Simulation summary

1. WMo2SSe5 in Cm, sheet, 2 layers: rev-vdW-DF2 (remark: doubtful) electron band mass 0.73 m_0
2. monoclinic InGa2Al2B3P8 in P2: MGGAC electron band mass 0.49 m_0
3. monoclinic AgNCO in P21/m, nanosheet, 3 layers: GAM electron band mass 1.31 m_0
4. As2Se3 in P-3m1: rVV10 electron band mass 0.10 m_0; vs lab value: As2Se3 (phase not stated): electron mass 0.36 m_e
5. monoclinic ZnBi2F8 in C2/m: WC electron band mass 1.13 m_0
6. monoclinic AgCdGaTe3 in Cm: HISS+SOC electron band mass 0.10 m_0
7. Bi2Se2Te in R3m, sheet, 2 layers: r²SCAN+D4 electron band mass 0.12 m_0
8. monoclinic Hg8S6TeSe in Cm: HISS electron band mass 0.06 m_0
9. hexagonal WTe2 in P-6m2, nanosheet, 1 layer: HSE electron band mass 0.27 m_0
10. monoclinic In4S2Se3Te in Pm: r²SCAN+D3(BJ) (remark: doubtful: the gap is so narrow that the bands may be inverted) electron band mass 0.31 m_0
11. orthorhombic PbSi2Ge3 in C2221: r²SCAN (remark: doubtful: the gap is so narrow that the bands may be inverted) electron band mass 0.15 m_0
12. InSiTe3, nanosheet: HSEsol electron band mass 0.33 m_0